First-principles data

Q: What does r2SCAN meta-GGA give for the Ni2Si/Si(110) contact, with segregated La?
A: The specific interface energy γi is 0.813 J m⁻².

Task: estimate the r²SCAN+rVV10 result for TeO2(110) [P4_12_12] deposited on NaYS2(0001) [R-3m].
Answer: work of separation W_sep 1.14 J m⁻², shortest distance across the interface 2.23 Å and interface dipole 1.38 eV